DFT results

1. rock-salt PbSe in Fm-3m: GGA-PBEsol (remark: without LO-TO splitting) highest Γ-point phonon frequency 52 1/cm [experiment: zone-centre TO phonon = 44 cm⁻¹ (300 K)]
2. RbIrS$_{2}$ in R-3m: optB88-vdW (remark: without LO-TO splitting) highest Γ-point phonon frequency 337 1/cm
3. MnRh$_{2}$Ga in Fm-3m, -0.75% axial strain in the [001] direction: HSE (remark: without LO-TO splitting) highest Γ-point phonon frequency 249 1/cm
4. ordered Mg$_{0.6}$Hg$_{0.4}$Se in I-4m2: PBEsol+D3 (remark: without LO-TO splitting) highest Γ-point phonon frequency 323 1/cm